Computed values

Calculations on monoclinic Ca12As5N2 (space group C2/m) with r2SCAN+rVV10 yield a mean atoms-in-molecules (AIM) charge on Ca of 1.31 e, a mean atoms-in-molecules (AIM) charge on As of -2.29 e and a mean atoms-in-molecules (AIM) charge on N of -2.11 e.
Calculations on orthorhombic Mg3RhZn (space group Pmmn) with DFT-r2SCAN yield a mean atoms-in-molecules (AIM) charge on Mg of 1.48 e, a mean atoms-in-molecules (AIM) charge on Rh of -2.93 e and a mean atoms-in-molecules (AIM) charge on Zn of -1.52 e.
Calculations on CsCl-type YbRh with DFT-r2SCAN yield a mean atoms-in-molecules (AIM) charge on Yb of 1.36 e and a mean atoms-in-molecules (AIM) charge on Rh of -1.36 e.
With DFT-r2SCAN, we obtain for hexagonal Nb2V3Al (space group P6_3/mmc) a mean atoms-in-molecules (AIM) charge on Nb of 0.34 e, a mean atoms-in-molecules (AIM) charge on V of -0.14 e and a mean atoms-in-molecules (AIM) charge on Al of -0.26 e.
Calculations on Tl2TmYS4 (space group P2/m) with r2SCAN+rVV10 yield a mean atoms-in-molecules (AIM) charge on Tl of 0.62 e, a mean atoms-in-molecules (AIM) charge on Tm of 1.97 e, a mean atoms-in-molecules (AIM) charge on Y of 2.02 e and a mean atoms-in-molecules (AIM) charge on S of -1.30 e.
Calculations on monoclinic Ti8Mo2Rh (space group C2/m) with DFT-r2SCAN yield a mean atoms-in-molecules (AIM) charge on Ti of 0.77 e, a mean atoms-in-molecules (AIM) charge on Mo of -1.73 e and a mean atoms-in-molecules (AIM) charge on Rh of -2.71 e.
Calculations on rhombohedral CaEuTe2 (space group R-3m) with r2SCAN+rVV10 yield a mean atoms-in-molecules (AIM) charge on Ca of 1.47 e, a mean atoms-in-molecules (AIM) charge on Eu of 1.40 e and a mean atoms-in-molecules (AIM) charge on Te of -1.44 e.
Calculations on triclinic C20H34N2NiO10 (space group P-1) with r2SCAN+rVV10 yield a mean atoms-in-molecules (AIM) charge on N of -1.08 e, a mean atoms-in-molecules (AIM) charge on H of 0.15 e, a mean atoms-in-molecules (AIM) charge on Ni of 1.26 e, a mean atoms-in-molecules (AIM) charge on C of 0.40 e and a mean atoms-in-molecules (AIM) charge on O of -1.22 e.
With DFT-r2SCAN, we obtain for tetragonal Y2Sc2Ge2C (space group I4/mmm) a mean atoms-in-molecules (AIM) charge on Y of 1.72 e, a mean atoms-in-molecules (AIM) charge on Sc of 1.59 e, a mean atoms-in-molecules (AIM) charge on Ge of -2.20 e and a mean atoms-in-molecules (AIM) charge on C of -2.23 e.
Calculations on Co2AlGe2 (space group P-3m1) with DFT-r2SCAN yield a mean atoms-in-molecules (AIM) charge on Co of -0.96 e, a mean atoms-in-molecules (AIM) charge on Al of 1.96 e and a mean atoms-in-molecules (AIM) charge on Ge of -0.02 e.
With DFT-r2SCAN, we obtain for hexagonal YHPo (space group P-6m2) a mean atoms-in-molecules (AIM) charge on Y of 1.81 e, a mean atoms-in-molecules (AIM) charge on H of -0.68 e and a mean atoms-in-molecules (AIM) charge on Po of -1.13 e.
Calculations on orthorhombic CuGeIrS4 (space group Imma) with DFT-r2SCAN yield a mean atoms-in-molecules (AIM) charge on Cu of 0.57 e, a mean atoms-in-molecules (AIM) charge on Ge of 1.35 e, a mean atoms-in-molecules (AIM) charge on Ir of 0.64 e and a mean atoms-in-molecules (AIM) charge on S of -0.64 e.
With r2SCAN+rVV10, we obtain for cubic Ag3TiSe4 (space group P-43m) a mean atoms-in-molecules (AIM) charge on Ag of 0.30 e, a mean atoms-in-molecules (AIM) charge on Ti of 1.61 e and a mean atoms-in-molecules (AIM) charge on Se of -0.63 e.
Calculations on cubic Ti3TaC4 (space group Pm-3m) with DFT-r2SCAN yield a mean atoms-in-molecules (AIM) charge on Ti of 1.79 e, a mean atoms-in-molecules (AIM) charge on Ta of 2.10 e and a mean atoms-in-molecules (AIM) charge on C of -1.86 e.
With r2SCAN+U, we obtain for monoclinic Y2NiFeO6 (space group P2_1/c) a mean atoms-in-molecules (AIM) charge on Y of 2.25 e, a mean atoms-in-molecules (AIM) charge on Ni of 1.38 e, a mean atoms-in-molecules (AIM) charge on Fe of 1.92 e and a mean atoms-in-molecules (AIM) charge on O of -1.30 e.
With DFT-r2SCAN, we obtain for orthorhombic CaPd6Sn6 (space group Immm) a mean atoms-in-molecules (AIM) charge on Ca of 1.36 e, a mean atoms-in-molecules (AIM) charge on Pd of -0.52 e and a mean atoms-in-molecules (AIM) charge on Sn of 0.30 e.